First-principles data

r2SCAN predicts that the (001) surface of orthorhombic PrPt in Pnma, No. 62 has a work function of 2.9 eV.
r2SCAN gives the (112) surface of TbIr2Si2 in P4/nmm a work function of 4.3 eV.
r2SCAN predicts that the (013) surface of orthorhombic MnPd2 in Pnma, No. 62 has a work function of 4.6 eV.
r2SCAN predicts that the (211) surface of L12 Pd3Sn in Pm-3m has a work function of 4.5 eV.
r2SCAN+rVV10 gives the (111) surface of orthorhombic Ni3P in Pnma, No. 62 (NM calculation) a work function of 4.7 eV.
r2SCAN predicts that the (041) surface of orthorhombic Ir2CuB in Cmcm, No. 63 has a work function of 5.0 eV.
r2SCAN predicts that the (102) surface of tetragonal BeSiB2 in I41/amd, No. 141 has a work function of 4.3 eV.
r2SCAN predicts that the (001) surface of tetragonal W6Al4Ge3Si4 in I4/mmm, No. 139 has a work function of 4.7 eV.